{"compound": "AlH(CH3)2F_ad → AlH(CH3)2_ad + F_ad on Al-terminated γ-TiAl (110)", "method": "rev-vdW-DF2", "r(Al···F) of the scissile bond in the transition structure [angstrom]": 3.39, "transition-state imaginary-mode wavenumber with immobile slab atoms, sign dropped [cm⁻¹]": 83, "net charge on the adsorbate at the saddle point (Bader partitioning) [e]": -1.88, "zero-point vibrational energy correction to the forward reaction barrier [eV]": -0.02}